Computed values

C14H14O2S2 (space group P-1) by r²SCAN+rVV10 shifted to the HSE06 gap -> RI at 589 nm (41° from the c axis) 1.62, n(589 nm) at 22° from the b axis 1.96, refractive index at 589 nm in a direction 45° from the a axis 2.14
I1 O1 V1 (space group Pmmn) by r²SCAN+U+rVV10 shifted to the HSE06 gap -> RI at 589 nm (along a) 2.52, refractive index n along [010] at λ = 589 nm 2.34, refractive index along the c axis at 589 nm 2.55
Br1 Cl1 O1 Rb4 (space group Cmcm) by r²SCAN+rVV10 shifted to the HSE06 gap -> RI at 589 nm (along a) 1.60, refractive index n along [010] at λ = 589 nm 1.69, refractive index along the c axis at 589 nm 1.60
Ag3CuCl8 (space group C2/m) by r²SCAN+rVV10 shifted to the HSE06 gap -> RI at 589 nm (9° from the c axis) 0.53, n(589 nm) at 9° from the b axis 0.35, refractive index n at 589 nm for polarisation normal to (100) 1.90
H2 Po1 Ra2 (space group I4/mmm) by r²SCAN+rVV10 shifted to the HSE06 gap -> real part of the refractive index at 589 nm with the electric field perpendicular to c 2.54, refractive index along the c axis at 589 nm 2.60
C10H13BrO2 (space group P21) by r²SCAN+rVV10 shifted to the HSE06 gap -> refractive index at 589 nm nearly normal to the bc plane 1.62, refractive index n along [010] at λ = 589 nm 1.68, RI at 589 nm (7° from the c axis) 1.87
Ca1 O6 Sn1 Y2 (space group R3) by r²SCAN shifted to the HSE06 gap -> real part of the refractive index at 589 nm with the electric field perpendicular to c 1.93, refractive index along the c axis at 589 nm 1.89
I6 In1 Pb1 Ti1 (space group P1) by r²SCAN+U+rVV10 shifted to the HSE06 gap -> refractive index at 589 nm in a direction 30° from the a axis 2.65, n(589 nm) at 36° from the b axis 2.82, RI at 589 nm (23° from the c axis) 3.08
Hf2 S6 Zr1 (space group C2/m) by r²SCAN+rVV10 shifted to the HSE06 gap -> RI at 589 nm (35° from the c axis) 2.72, refractive index n along [010] at λ = 589 nm 3.32, refractive index at 589 nm in a direction 49° from the a axis 3.33
CdI2-type TiCl2 (space group P-3m1) by r²SCAN+U+rVV10 shifted to the HSE06 gap -> real part of the refractive index at 589 nm with the electric field perpendicular to c 2.03, refractive index along the c axis at 589 nm 1.84
Ba2TiSe4 (space group Pnma) by r²SCAN+rVV10 shifted to the HSE06 gap -> RI at 589 nm (along a) 2.80, refractive index n along [010] at λ = 589 nm 2.87, refractive index along the c axis at 589 nm 2.74
Sn3MoF9 (space group Cc) by r²SCAN+U shifted to the HSE06 gap -> RI at 589 nm (52° from the c axis) 1.73, refractive index at 589 nm in a direction 33° from the a axis 1.76, refractive index n along [010] at λ = 589 nm 1.85
Ba1 Ni2 O6 Sr1 (space group P-6m2) by r²SCAN+U shifted to the HSE06 gap -> real part of the refractive index at 589 nm with the electric field perpendicular to c 2.43, refractive index along the c axis at 589 nm 2.75
F7 Na2 W1 (space group C2/c) by r²SCAN+U shifted to the HSE06 gap -> refractive index along the c axis at 589 nm 1.48, refractive index n along [010] at λ = 589 nm 1.54, refractive index n at 589 nm for polarisation normal to (100) 1.56
Fe1 Si2 (space group Cmce) by r²SCAN shifted to the HSE06 gap -> RI at 589 nm (along a) 6.15, refractive index n along [010] at λ = 589 nm 5.93, refractive index along the c axis at 589 nm 5.84; vs experiment: refractive index 5.6 (β)
Cl6 Ni1 Ru1 Tl1 (space group P312) by r²SCAN+U+rVV10 shifted to the HSE06 gap -> real part of the refractive index at 589 nm with the electric field perpendicular to c 2.27, refractive index along the c axis at 589 nm 2.37
TbErNCl3 (space group C2/m) by r²SCAN+rVV10 shifted to the HSE06 gap -> refractive index at 589 nm in a direction 24° from the a axis 2.00, refractive index n along [010] at λ = 589 nm 2.06, RI at 589 nm (53° from the c axis) 2.07
Cl8 K2 Pb1 (space group C2/m) by r²SCAN+rVV10 shifted to the HSE06 gap -> refractive index n along [010] at λ = 589 nm 1.73, RI at 589 nm (32° from the c axis) 1.74, refractive index at 589 nm in a direction 58° from the a axis 2.05
Ca3 Ga1 N3 (space group P21/c) by r²SCAN shifted to the HSE06 gap -> RI at 589 nm (32° from the c axis) 2.40, refractive index at 589 nm in a direction 36° from the a axis 2.43, refractive index n along [010] at λ = 589 nm 2.43
SnVF4 (space group C2/c) by r²SCAN+U shifted to the HSE06 gap -> refractive index n along [010] at λ = 589 nm 1.82, RI at 589 nm (59° from the c axis) 1.83, refractive index at 589 nm in a direction 24° from the a axis 1.86
Cl8 Cs1 H2 Re1 (space group P-1) by r²SCAN+rVV10 shifted to the HSE06 gap -> n(589 nm) at 15° from the b axis 1.65, refractive index at 589 nm in a direction 12° from the a axis 2.07, RI at 589 nm (42° from the c axis) 2.19
K2BeMnCl6 (space group R32) by r²SCAN+U+rVV10 shifted to the HSE06 gap -> real part of the refractive index at 589 nm with the electric field perpendicular to c 1.60, refractive index along the c axis at 589 nm 1.52
Hf1 O7 Rb2 Si2 (space group P21/m) by r²SCAN shifted to the HSE06 gap -> refractive index at 589 nm in a direction 29° from the a axis 1.68, refractive index n along [010] at λ = 589 nm 1.71, RI at 589 nm (46° from the c axis) 1.72
ZnSeO4 (space group Pnma) by r²SCAN shifted to the HSE06 gap -> RI at 589 nm (along a) 1.81, refractive index n along [010] at λ = 589 nm 1.84, refractive index along the c axis at 589 nm 1.82
Cs1 Se3 U1 Zn1 (space group Cmcm) by r²SCAN+rVV10 shifted to the HSE06 gap -> RI at 589 nm (along a) 2.21, refractive index n along [010] at λ = 589 nm 2.31, refractive index along the c axis at 589 nm 2.74
Y2GeCl8 (space group C2/m) by r²SCAN+rVV10 shifted to the HSE06 gap -> RI at 589 nm (37° from the c axis) 1.95, refractive index n along [010] at λ = 589 nm 2.08, refractive index at 589 nm in a direction 40° from the a axis 2.09
H1 Na2 P1 Zn1 (space group P21/m) by r²SCAN shifted to the HSE06 gap -> refractive index at 589 nm in a direction 43° from the a axis 2.46, RI at 589 nm (26° from the c axis) 2.70, refractive index n along [010] at λ = 589 nm 2.79
KNaCuP (space group P21/m) by r²SCAN shifted to the HSE06 gap -> refractive index at 589 nm in a direction 30° from the a axis 2.48, RI at 589 nm (45° from the c axis) 2.91, refractive index n along [010] at λ = 589 nm 4.58
RbNaHgF6 (space group P312) by r²SCAN shifted to the HSE06 gap -> real part of the refractive index at 589 nm with the electric field perpendicular to c 1.74, refractive index along the c axis at 589 nm 1.69
B1 Br1 O3 Pb2 (space group P321) by r²SCAN shifted to the HSE06 gap -> real part of the refractive index at 589 nm with the electric field perpendicular to c 2.08, refractive index along the c axis at 589 nm 2.05
Cl5 Na1 Np1 (space group C2/c) by r²SCAN+rVV10 shifted to the HSE06 gap -> RI at 589 nm (6° from the c axis) 1.71, refractive index n along [010] at λ = 589 nm 1.78, refractive index at 589 nm nearly normal to the bc plane 1.79
Ca1 Tb2 Te4 (space group P2/m) by r²SCAN+rVV10 shifted to the HSE06 gap -> RI at 589 nm (30° from the c axis) 3.05, refractive index n along [010] at λ = 589 nm 3.30, refractive index at 589 nm in a direction 12° from the a axis 3.47